First-principles data

When RbZn11(210) [I4_1/amd, No. 141] is calculated with RPBE (remark: on the second side of (210), C next to Zn, O to Rb and Zn), the RPBE energy barrier for dissociative chemisorption of CO2(g) is 0.844 eV, the E_TS for CO2 dissociation in RPBE is 0.84 eV and the E_ads(dissociated CO2, adjacent fragments, RPBE) is 0.69 eV. When Ti5Sn(010) [Cmmm, No. 65] is calculated with RPBE (remark: on the Ti side of (010), nearest to Ti), the RPBE energy barrier for dissociative chemisorption of CO2(g) is 0.089 eV. We ran RPBE on ζ-CoZn13(110) (remark: on (110), next to Zn) and found that its RPBE energy barrier for dissociative chemisorption of CO2(g) is 1.11 eV, its E_ads(dissociated CO2, adjacent fragments, RPBE) is 0.90 eV and its E_TS for CO2 dissociation in RPBE is 1.11 eV. We ran RPBE on AgZn4(20-1) [P2_1/m, No. 11] (remark: on (20−1), next to Zn) and found that its RPBE energy barrier for dissociative chemisorption of CO2(g) is 1.642 eV, its E_TS for CO2 dissociation in RPBE is 1.64 eV and its E_ads(dissociated CO2, adjacent fragments, RPBE) is 1.49 eV. We ran RPBE on La2AlGe(001) [Amm2, No. 38] (remark: on the first side of (001), with the saddle 1.25 eV below the gas) and found that its RPBE energy barrier for dissociative chemisorption of CO2(g) is 0.00 eV. We ran RPBE on Nb6Ni7(0001) [R-3m, No. 166] (remark: on the NbNi side of (0001), with the saddle 1.47 eV below the gas) and found that its RPBE energy barrier for dissociative chemisorption of CO2(g) is 0.00 eV.